Calculated properties

Q: What does r²SCAN+rVV10//rev-vdW-DF2 give for the sublimation reaction 2 VOF₃(s) → V₂F₆O₂(g) (P21/c, layered, Z(primitive) = 4) (remark: the same calculation in rev-vdW-DF2 missed its lab check on differences between like compounds; the volume may be wrong, to judge by measurements)?
A: The magnitude of the static lattice energy (vibrations neglected) is 118.0 kJ/mol and the molar enthalpy of sublimation at T = 298 K is 113.6 kJ/mol.

Q: What does r²SCAN give for an isolated 1.86 nm thick (111) slab of nickel disilicide [Fm-3m] (18 atomic layers, Si termination top and bottom, bulk-truncated d12(Si–Ni) = 0.78 Å, 300 K, I ∥ [10-1], site-projected within atomic spheres)?
A: The fraction of the ballistic conductance carried by layer 1 from the top (Si) is 5.2 %, the fraction of the ballistic conductance carried by layer 2 from the top (Ni) is 12.1 %, the fraction of the ballistic conductance carried by layer 3 from the top (Si) is 2.0 %, the fraction of the ballistic conductance carried by layer 4 from the top (Si) is 2.3 %, the fraction of the ballistic conductance carried by layer 5 from the top (Ni) is 9.1 % and the fraction of the ballistic conductance carried by layer 6 from the top (Si) is 2.9 %.